According to r²SCAN+rVV10, polar o-HfO2 co-doped on the cation sublattice with Y (3.12%) and Ta (3.12%) (stress-free, one quasi-random Hf30YTaO64 cell, lowest unconstrained path found for polarization reversal in 32 formula units) (remark: not checked against measurements) has a ferroelectric switching barrier of 58.5 meV per formula unit.
At the RPBE//rev-vdW-DF2 level, RuB (P-6m2) (remark: not checked against measurements) shows a ΔG_f(200 °C), harmonic approximation of -0.335 eV/atom, a ΔG_f(300 °C), harmonic approximation of -0.335 eV/atom and a ΔG_f(400 °C), harmonic approximation of -0.336 eV/atom.